Formula; Symmetry; Case; Method; Result
SnTiBa₂O₆; Fm-3m; +1.2% (001) biaxial strain; DFT-PBEsol; "lowest ω_opt(Γ) (< 0 if imaginary) 110.5 cm-1; orientationally averaged electronic relative permittivity εr,∞ 5.348; long-wavelength refractive index n∞ averaged over polarisation directions 2.313; birefringence Δn (ne − no) 0.002"
AlIn₂ScN₄; Cmmm; -; DFT-PBEsol; lowest ω_opt(Γ) (< 0 if imaginary) 101.4 cm-1
half-Heusler BiNiSc; -; -; DFT (LDA); lowest ω_opt(Γ) (< 0 if imaginary) 191.2 cm-1
Al₂CuCo; Fm-3m; -; DFT-PBE; lowest ω_opt(Γ) (< 0 if imaginary) 151.4 cm-1
alpha-SnO; P4/nmm; +0.8% (001) biaxial strain; PBE+D3(BJ); lowest ω_opt(Γ) (< 0 if imaginary) 109.6 cm-1
1T-TaS2; P-3m1; -; PBE+D3(BJ); lowest ω_opt(Γ) (< 0 if imaginary) 228.6 cm-1
wurtzite MgTe; P6₃mc; -; DFT-PBE; "lowest ω_opt(Γ) (< 0 if imaginary) 39.32 cm-1; orientationally averaged electronic relative permittivity εr,∞ 5.481; long-wavelength refractive index n∞ averaged over polarisation directions 2.341; birefringence Δn (ne − no) 0.026"
In₂GeSiO₇; Cm; -; SevenNet-0+D3(BJ) (machine-learned potential); lowest ω_opt(Γ) (< 0 if imaginary) 95.00 cm-1
ordered Sn₀.₂₅Si₀.₂₅Ge₀.₅; P3m1; (0001) biaxial strain, ε∥ = +3%, ε⊥ = 0; DFT (LDA); lowest ω_opt(Γ) (< 0 if imaginary) 50.27 cm-1
InAg₃; P-3m1; -2.4% (0001) biaxial strain; DFT (LDA); lowest ω_opt(Γ) (< 0 if imaginary) 50.39 cm-1
Bi₂PbPt₄Sb; Pmm2; -; SevenNet-l3i5 (machine-learned potential); lowest ω_opt(Γ) (< 0 if imaginary) 29.84 cm-1
BN; P-6m2; (0001) biaxial strain, ε∥ = +2%, ε⊥ = 0; DFT (LDA); lowest ω_opt(Γ) (< 0 if imaginary) 44.91 cm-1
MgBe₃O₄; I-42m; -; r²SCAN+rVV10; lowest ω_opt(Γ) (< 0 if imaginary) 352.3 cm-1
CoNi2Al2; I4/mmm; -; MACE-MPA-0 (machine-learned potential); lowest ω_opt(Γ) (< 0 if imaginary) 148.8 cm-1
Ca2OsH6; Fm-3m; +2% biaxial strain in the (110) plane; DFT-PBE; lowest ω_opt(Γ) (< 0 if imaginary) 145.6 cm-1
NaHF₂; R-3m; ε_[0001] = -1.2%, uniaxial; MACE-MPA-0 (machine-learned potential); lowest ω_opt(Γ) (< 0 if imaginary) 149.6 cm-1